First-principles data

tetragonal NbW4Mo5 intermetallic in #123 by r²SCAN -> shear modulus G 132 GPa, Young's modulus 342 GPa, Poisson's coefficient ν 0.30, crystal density 13.6 g cm⁻³, incompressibility K 281 GPa, elastic anisotropy (universal index) 0.18
orthorhombic BaSrCuGe2Si in #69 by r²SCAN -> average Bader volume of Ba 27.1 Å³, average Bader volume of Sr 20.5 Å³, average Bader volume of Cu 20.8 Å³, average Bader volume of Ge 27.4 Å³, average Bader volume of Si 26.1 Å³